## ordered Ga0.6Al0.4Sb0.2As0.8 (space group Cm, #8)
an optimally tuned hybrid with spin-orbit coupling results
calculated band gap: 1.6 eV